First-principles data

calcium ferrite-type magnesium aluminate (Pnma), fluorine interstitial; the study of a defect (r2SCAN, against HSE06's band edges); defect's formation energy in mid-gap, under the growth that favours it 3.33 eV; mid-gap cost of interstitial F from its element 0.00 eV
orthorhombic Ti₅N₆ (Cmme); PBEsol; volume 9.9 Å³/atom
cubic PbSn₇Te₈ (Fm-3m); r2SCAN+rVV10; mean surface energy of the equilibrium shape 0.37 J/m²; flatness of the equilibrium shape 1; elongation of the equilibrium shape 1; sphericity of the equilibrium shape 0.95; formation energy of a 5 nm particle -0.213 eV per atom
trigonal Cu₆Te₂Se (P-3m1); r2SCAN; formation energy -0.06 eV/atom